Simulation summary

CoFe3 (Cmmm) by r2SCAN -> density of states at the Fermi level 0.38 per eV per atom
Ag2TiTe3O12 (C2/m) by r2SCAN -> formation energy from the elements -1.24 eV atom⁻¹
ScTiIr2 (P4/mmm), 193Ir Mössbauer spectrum by r2SCAN -> Ir isomer shift relative to Ir metal 1.29 mm/s
C15H12O2S (P-1) by r2SCAN+rVV10 shifted to the HSE06 gap -> RI at 589 nm (48° from the c axis) 1.63, principal refractive index at 589 nm (36° from b) 1.95, 589 nm refractive index along an indicatrix axis inclined at 45° to a 2.24
Be2Cl8CsY (R-3) by HSE06 -> calculated minimum direct energy gap 5.45 eV, calculated Eg^SOC 5.32 eV
LaNiRhSi2 (I-4m2) by r2SCAN -> absorption cross section per particle volume (C_abs/V) for a small sphere immersed in water, 400 to 700 nm 19 μm²/μm³, absorption cross section per particle volume (C_abs/V) for a small sphere immersed in water, 700 to 1350 nm 8.1 μm²/μm³
CuNi5Pt4 (C2/m) by r2SCAN -> V/N 12.8 Å³/atom
C10H10BiN11 (Cmc2_1) by r2SCAN+rVV10 -> mean Bi Bader volume 19.9 Å³, mean C Bader volume 10.9 Å³, mean N Bader volume 14.3 Å³, mean H Bader volume 6.3 Å³
Cu2MnSSnTe3 (Cm) by r2SCAN+rVV10 -> electron effective mass along the b axis 0.18 m_0, c-axis electron effective mass 0.18 m_0, electron effective mass perpendicular to the bc plane 0.40 m_0
Ca5PoSe4 (I4/m) by r2SCAN with spin–orbit coupling -> valence-band spin splitting 0.00 meV, spin-splitting coefficient αVB 0.00 eV Å, conduction-band spin splitting Δc 0.00 meV, conduction-band spin-splitting constant α 0.00 eV Å
Ag3Ca2La (Cmmm) by r2SCAN -> mean Ca Bader volume 15.2 Å³, mean La Bader volume 24.7 Å³, mean Ag Bader volume 33.4 Å³
CaGe3Ni (I4mm) by r2SCAN -> ε2 at 3 eV excluding the intraband (Drude) term 16, ε2 at 5 eV excluding the intraband (Drude) term 8.7
H8KN4Y (C2/c) by r2SCAN -> density-of-states mass of conduction electrons 0.49 m_0, effective conduction band density of states (300 K) 8.7e+18 cm⁻³, energy separation to the next conduction band 1.34 eV, valence-band hole effective mass 6.8 m_0, density of states effective mass of holes 12 m_0, effective valence band density of states (300 K) 1e+21 cm⁻³
Ga4Pd3SnSr2 (P-4m2) by r2SCAN -> tin 5s occupation number per atom 1.3, tin 5s band centre (filled states only, Fermi level at zero) -7.83 eV, tin 5p occupation number per atom 2.8, tin 5p band centre (filled states only, Fermi level at zero) -3.47 eV
Ge2MgSr (Pnma) by r2SCAN -> N_4d(EF) of Sr in states/(eV·Sr atom) 0.31, N_4s(EF) of Ge in states/(eV·Ge atom) 0.064, N_4p(EF) of Ge in states/(eV·Ge atom) 0.22
Bi2RuTi4 (I4/mcm) by r2SCAN -> Ti-site Vzz 2.40 ×10²¹ V/m², (Vxx − Vyy)/Vzz at the Ti site 0.18, magnitude of CQ(Ti) 14.3 MHz, highest ν_NQR(Ti) 3.06 MHz, Ru-site Vzz -4.71 ×10²¹ V/m², (Vxx − Vyy)/Vzz at the Ru site 0.00
SrEuTl2 (P4/mmm) by r2SCAN -> L* 82, CIELAB a* (+ red, − green) 1, b* -2, chroma in the CIE L*a*b* colour space 2
Al12Mg16Zr (R3m) by r2SCAN -> calculated bandgap energy 0.00 eV
ordered MgSn0.5Si0.5P2 (I-4) by r2SCAN -> electron band mass 0.58 m_0
Al2InP3 (Cc) by r2SCAN -> density-of-states mass of conduction electrons 0.48 m_0, effective conduction band density of states (300 K) 8.4e+18 cm⁻³, energy separation to the next conduction band 0.53 eV, valence-band hole effective mass 0.61 m_0, density of states effective mass of holes 1.6 m_0, effective valence band density of states (300 K) 5e+19 cm⁻³
Ir7Sr3Zn2 (R-3m) by r2SCAN -> N_4d(EF) of Sr in states/(eV·Sr atom) 0.095, N_5d(EF) of Ir in states/(eV·Ir atom) 0.99, N_3d(EF) of Zn in states/(eV·Zn atom) 0.020
GeNi6Te2 (I4mm) by r2SCAN -> average Bader charge of Ni 0.00 e, average Bader charge of Ge 0.18 e, average Bader charge of Te -0.07 e
GeIrMnTi (F-43m) by r2SCAN -> r2SCAN band gap without spin-orbit coupling 0.47 eV
Al3Ga2Mg2 (Cmmm) by r2SCAN -> density of states at the Fermi level 0.34 per eV per atom